Simulation summary

When neutral interstitial carbon in Al3Th (No. 194) (24-atom supercell, Th-rich conditions) is calculated with DFT-PBEsol, the ΔE_f is 0.9 eV.

When a neutral S vacancy (next to 2 Hf and 1 Nb) in a sheet of HfNbS4 (under +1% of biaxial strain in its plane, 36-atom cell, from the pure elements) is calculated with SevenNet-l3i5 (machine-learned potential) (remark: doubtful), the ΔE_f is 2.5 eV.

When a neutral germanium-on-hafnium antisite defect in scheelite-type HfGeO4 (pure-element reservoirs, 24-atom supercell) is calculated with DFT-PBE (remark: doubtful), the ΔE_f is 8.1 eV.

When a neutral O vacancy (next to 2 Al and 1 Sc) in Sc2GaAlO6 (Cm) (30-atom cell, from the pure elements) is calculated with r2SCAN+D3(BJ)-ATM (remark: doubtful: it includes the strain energy of another functional's geometry), the ΔE_f is 6.3 eV.

We ran SCAN on a neutral titanium-on-aluminum antisite defect (next to 8 Al, 2 Ti and 2 W) in Al6WTi (No. 12) (pure-element reservoirs, 24-atom supercell) (remark: doubtful: it includes the strain energy of another functional's geometry) and found that its ΔE_f is -0.1 eV.

We ran DFT (LDA) on neutral interstitial copper in Ge2Sc2Te5 (No. 164) (pure-element reservoirs, 36-atom supercell) (remark: doubtful: it includes the strain energy of another functional's geometry) and found that its ΔE_f is 0.9 eV.

When a neutral germanium-on-tin antisite defect in ordered Sn0.25Ge0.125Si0.625 (No. 35) (pure-element reservoirs, 32-atom supercell) is calculated with SCAN (remark: doubtful: it includes the strain energy of another functional's geometry), the ΔE_f is -0.3 eV.

We ran PET-OMat-S (machine-learned potential) on a neutral scandium-on-nickel antisite defect in half-Heusler NiScSb (pure-element reservoirs, 24-atom supercell) and found that its ΔE_f is 4.2 eV.

We ran DFT (LDA) on a neutral tungsten vacancy (site 1 of 3) in MoW3S4Se4 (No. 25) (pure-element reservoirs, 24-atom supercell) (remark: doubtful: it includes the strain energy of another functional's geometry) and found that its ΔE_f is 6.6 eV.

When a neutral zirconium vacancy in perovskite ZrBaS3 (No. 62) (pure-element reservoirs, 40-atom supercell) is calculated with vdW-DF-C09 (remark: doubtful: it includes the strain energy of another functional's geometry), the ΔE_f is 7.4 eV.

When a neutral arsenic-on-antimony antisite defect in Al3As2Sb (No. 156) (pure-element reservoirs, 54-atom supercell) is calculated with DFT-r2SCAN, the ΔE_f is -0.9 eV.

When a neutral tantalum vacancy in Nb2TaN3 (No. 187) (pure-element reservoirs, 24-atom supercell) is calculated with AM05 (remark: doubtful: it includes the strain energy of another functional's geometry), the ΔE_f is 4.3 eV.

When a neutral molybdenum vacancy (site 1 of 3) in Mo3NbS7Se (No. 156) (pure-element reservoirs, 36-atom supercell) is calculated with PBE+D3(BJ), the ΔE_f is 5.8 eV.

When a neutral Nb vacancy (site 2 of 2) in K3TaNb2O9 (P4mm) (30-atom cell, from the pure elements) is calculated with DFT-PBEsol, the ΔE_f is 17.4 eV.

We ran DFT-PBE on a neutral W vacancy (site 3 of 3) in W5MoN6 (Pmm2) (24-atom cell, from the pure elements) and found that its ΔE_f is -1.9 eV.

We ran MACE-MPA-0 (machine-learned potential) on a neutral titanium-on-zirconium antisite defect in ordered Zr0.5Ti0.5Si (No. 26) (pure-element reservoirs, 32-atom supercell) and found that its ΔE_f is 0.4 eV.

When a neutral arsenic vacancy (next to 6 Al) in Al2ScAs3 (No. 187) (pure-element reservoirs, 24-atom supercell) is calculated with DFT-PBEsol, the ΔE_f is 1.8 eV.

When a neutral Ta vacancy in TaNbO5 (Pm) (28-atom cell, from the pure elements) is calculated with PET-OMat-S (machine-learned potential), the ΔE_f is 16.8 eV.

When neutral interstitial fluorine in MoTiTe4 (No. 187) (+1.5% biaxial (0001) strain, 24-atom supercell, elemental reference states) is calculated with DFT (LDA), the ΔE_f is -3.2 eV.

When a neutral silicon vacancy (site 3 of 4) in ordered Si0.5Ge0.375Sn0.125 (No. 6) (32-atom supercell, +0.75% in-plane biaxial strain, (100)-oriented in the ordered crystal's frame, pure-element reservoirs) is calculated with DFT-PBEsol (remark: doubtful: it includes the strain energy of another functional's geometry), the ΔE_f is 1.5 eV.

When a neutral tellurium vacancy (site 4 of 9) in InBi4SbTe9 (No. 1) (pure-element reservoirs, 30-atom supercell) is calculated with r2SCAN+D3(BJ) (remark: doubtful: it includes the strain energy of another functional's geometry), the ΔE_f is 1.5 eV.

When a neutral Mo vacancy in WMoTe4 (P-6m2) (24-atom cell, from the pure elements) is calculated with DFT (LDA) (remark: doubtful: it includes the strain energy of another functional's geometry), the ΔE_f is 3.4 eV.

When a neutral aluminum-on-gallium antisite defect (site 1 of 4) in AlGa4InN6 (No. 156) (pure-element reservoirs, 36-atom supercell) is calculated with DFT-PBEsol, the ΔE_f is -1.7 eV.

When a neutral zirconium-on-niobium antisite defect in Nb3ZrB8 (No. 191) (pure-element reservoirs, 24-atom supercell) is calculated with PET-MAD-S 1.6 (machine-learned potential), the ΔE_f is -0.9 eV.

We ran DFT-PBEsol on a neutral calcium interstitial in PbCa6Sr (No. 123) (pure-element reservoirs, 32-atom supercell) and found that its ΔE_f is 1.5 eV.

We ran DFT (LDA) on a neutral iodine vacancy in LaIBr (No. 187) (pure-element reservoirs, 24-atom supercell) (remark: doubtful: it includes the strain energy of another functional's geometry) and found that its ΔE_f is 3.7 eV.

We ran DFT-PBEsol on a neutral In vacancy (site 2 of 3) in In3GaP4 (R3m) (32-atom cell, from the pure elements) (remark: doubtful) and found that its ΔE_f is 3.9 eV.

We ran DFT-r2SCAN on a neutral Al interstitial in LaYAl6 (P-6m2) (48-atom cell, from the pure elements) and found that its ΔE_f is 2.3 eV.

We ran PET-OMat-S (machine-learned potential) on a neutral sulfur-on-selenium antisite defect (next to 3 Cd and 1 Zn) in Zn5CdS3Se3 (No. 156) (pure-element reservoirs, 36-atom supercell) and found that its ΔE_f is -0.3 eV.

We ran r2SCAN+D3(BJ) on a neutral platinum vacancy (next to 3 S and 3 Te) in Pt2SSe2Te (No. 156) (pure-element reservoirs, 24-atom supercell) and found that its ΔE_f is 3.0 eV.

When a neutral Zn vacancy (site 2 of 2) in Cd3Zn2S5 (Cm) (30-atom cell, from the pure elements) is calculated with r2SCAN+D4 (remark: doubtful: it includes the strain energy of another functional's geometry), the ΔE_f is 4.8 eV.

We ran PET-MAD-S 1.6 (machine-learned potential) on a neutral arsenic vacancy (site 3 of 3) in Al5InAs6 (No. 164) (pure-element reservoirs, 36-atom supercell) and found that its ΔE_f is 1.6 eV.